Compound  Case  Theory  Remark  Reaction energy for dissociation at 0 K [eV]
the gas-phase dissociation MoO(NH2)⁻ → MoO + NH2⁻  -  ωB97M-V//ωB97X-D3(BJ)  not checked against measurements  4.28
gas-phase dissociation ZnCl(dmp)⁻ → Zn(dmp)⁻ (rearranged) + Cl  dmp: 3-dimethylaminopropyl  ωB97M-V//ωB97X-D3(BJ)  not checked against measurements; the ion is at best metastable; a dipole-bound anion wouldn't show in this basis  4.17
gas-phase dissociation W(CO)4(SMe2)⁺ → W(CO)4 + Me2S⁺  -  ωB97M-V//ωB97X-D3(BJ)  not checked against measurements  3.30
Br⁺ loss from the rearranged gas-phase InOBr⁺ ion to give InO  -  ωB97M-V//ωB97X-D3(BJ)  not checked against measurements  5.70
gas-phase dissociation InH2Ph⁻ → InHPh⁻ + H  -  ωB97M-V//ωB97X-D3(BJ)  not checked against measurements  2.12
the gas-phase dissociation SiEt(OMe)2⁺ → Si(OMe)2 + C2H5⁺  -  ωB97M-V//ωB97X-D3(BJ)  not checked against measurements  3.63
gas-phase dissociation SiMe(vinyl)⁺ → Si(vinyl) + CH3⁺  -  ωB97M-V//ωB97X-D3(BJ)  not checked against measurements  5.23
gas-phase dissociation LuMe2⁺ → LuMe⁺ + CH3  -  ωB97M-V//ωB97X-D3(BJ)  not checked against measurements  2.74